Calculated properties

At the r2SCAN+rVV10 level, AlMe3 adsorbed on hydroxylated monoclinic HfO2(-111), with 2.3 terminal OH and 2.3 bridging OH per nm² (molecularly adsorbed at 0.76 per nm²) shows a minimum C-Hf distance between adsorbate C and surface Hf of 2.42 Å, a minimum H-Hf distance between adsorbate H and surface Hf of 2.27 Å, a minimum Al-O distance between adsorbate Al and surface O of 1.89 Å, a largest Δr(Al–C) upon adsorption of 0.236 Å and a largest Δr(C–H) upon adsorption of 0.014 Å.
At the rev-vdW-DF2 level, CH2OH adsorbed on the Hf/N termination of HfN(100) (remark: the program warned about an electronic state) shows a nearest surface Hf distance from adsorbate C of 2.38 Å, a nearest surface Hf distance from adsorbate O of 2.28 Å, a longest intra-adsorbate C-H bond length of 1.11 Å, an intra-adsorbate C–O bond length of 1.51 Å and an intra-adsorbate O–H bond length of 0.97 Å.